Simulation summary

[HSE06 on r2SCAN geometries] reduced-density amorphous InGaZnO4 (ρ = 4.75 g cm⁻³), In atom (neighbours O at 2.12, 2.13, 2.18 and 2.32 Å; nearest metal Ga at 2.97 Å; 1.69 Å from the defect) with the most spin in its sphere at an O vacancy with one H 3.1 Å away (charge 0; as H on metal; the missing O was bonded to 1 In, 1 Ga and 1 Zn; the metals nearest to the vacant site are In at 1.7 Å, Zn at 2.2 Å, Zn at 3.2 Å, In at 3.4 Å and Ga at 3.4 Å) (remark: a learned potential made the glass; this form is never the stable one in HSE06): l = 0 component of the spin population in the atom's PAW augmentation sphere = 0.204 electrons, p spin population ρ_p inside the atom's PAW sphere = 0.096 electrons, d contribution to the atomic spin moment inside the PAW sphere = 0.002 electrons